Computed values

| Crystal | Space group | System | Method | Result |
|---|---|---|---|---|
| Nb-Pt-Al compound NbPtAl | F-43m | - | r²SCANh | net spin moment 0.00 Bohr magnetons per atom |
| hafnium nickel indium antimonide Hf2Ni2InSb | I-42d | (103) surface plane, no spin | r2SCAN | surface energy γ 2.04 J/m^2 |
| NH4InSeS | C2 | - | r²SCAN+rVV10 | calculated lowest direct bandgap 2.18 eV |
| WSi2P4 | R3m | - | r2SCAN | G 30 GPa; modulus of elasticity in tension 73 GPa |
| Ca3Pr4C2Br10 | C2/m | - | r²SCAN+rVV10 | bulk modulus K 23 GPa |
| CoAsTe | P213 | - | r2SCAN | ρ 8.11 g/cc; signed distance to the hull of all other phases (positive above) 33 meV/atom; atomization energy per atom 3.47 eV/atom |
| MgTi2O4 | Cmcm | (023) surface | PBEsol | surface energy γ 1.22 J/m^2 |
| aluminum tantalum nitride AlTaN2 | P3m1 | - | r2SCAN | average volume per atom 10.6 Å3/atom |